First-principles data

In4AlP4Bi (#44) by PET-OMat-S (machine-learned potential) → frequency of the lowest Γ-point optical mode (negative values denote imaginary frequencies) 30.05 1/cm